Ba₃Li₂Zn (space group P4/mmm) | r2SCAN+D4 | atomic volume 39.8 Å³ per atom